Calculated properties

PBEsol predicts that YScO₄ (Cm) (+1% (001) biaxial strain, out-of-plane dimension fixed) (remark: doubtful) has a conduction-band effective mass of 4.46 m_e.
HSE06+D3 predicts that Na₂H₁₆SO₁₂ (P1̄) ((001) plane strained biaxially by +0.75%) has a conduction-band effective mass of 0.52 m_e.
r2SCAN gives TlNbO4 (P2/c) a conduction-band effective mass of 0.88 m_e.
HLE17 predicts that BaCaNH (P6₃mc) (remark: doubtful) has a conduction-band effective mass of 3.70 m_e.
BEEF-vdW gives C₈H₂Cl₄O₄ (C2/m) (remark: doubtful) a conduction-band effective mass of 2.56 m_e.
r2SCAN gives Sr₃NiN₂O (P4/mmm) ((001) plane strained biaxially by +0.75%) (remark: doubtful) a conduction-band effective mass of 2.95 m_e.
LDA gives CaGeCl₄ (C2/m) a conduction-band effective mass of 0.65 m_e.
MS-PBEl gives NaAgI₆ (P1̄) a conduction-band effective mass of 1.14 m_e.
r2SCAN predicts that PbCdSe₂ (P6₃mc) (under uniaxial strain of -4.5% in the [112̄0] direction, other dimensions fixed) has a conduction-band effective mass of 0.28 m_e.
MS2 gives SrTlO₆Br (P312) a conduction-band effective mass of 0.45 m_e.
HSE06+D3 gives CSe₂ (carbon diselenide) (P4₂/mnm) (at 2 GPa) a conduction-band effective mass of 0.70 m_e.
HLE16 gives CrAlF₆ (R3̄) a conduction-band effective mass of 4.22 m_e.
PBEsol gives NaIn₃P₂Te₂ (P4̄m2) a conduction-band effective mass of 0.08 m_e.
LDA predicts that cubic nitrogen dioxide (Im3̄) has a conduction-band effective mass of 4.00 m_e.
r2SCAN+D3(BJ) predicts that As₇PS₁₂ (Pm) has a conduction-band effective mass of 0.37 m_e.
LDA predicts that ordered AlTe₀.₅Se₀.₂₅S₀.₂₅ (R3m) has a conduction-band effective mass of 0.39 m_e.